Simulation summary

## an extra Cl atom in amorphous Ta4N, in one cell, at the highest saddle of the easiest endless path, with nearby atoms Ta 2.30, Ta 2.30, Ta 2.41, Ta 2.51, Ta 2.79, Ta 2.80 Å away
DFT-r2SCAN results
remark: a learned potential made the glass; no mode is imaginary here, as the unstable one also moves the host
lowest of the three Cl vibrational frequencies with host atoms fixed: 131 cm⁻¹
frozen-host Cl vibrational frequency ν2 (second of three in ascending order): 275 cm⁻¹
chlorine vibrational wavenumber in the fixed host (highest of three modes): 476 cm⁻¹